When a surface W atom (bonded to 10 W, and to O and C of the adsorbate; level with the adsorbate-free surface's top heavy atom; one of 3 alike) beside intact adsorbed Mo(CO)6 on clean W(110) surface (surface coverage 0.88 nm⁻²) is calculated with r2SCAN+rVV10 (remark: at best metastable, as a reacted form is lower), the lower end of the W–W bond-length range is 2.68 Å, the maximum bond distance r_max(W–W) is 3.23 Å, the length of the W-O bond to the adsorbed species is 2.13 Å and the length of the W-C bond to the adsorbed species is 2.18 Å.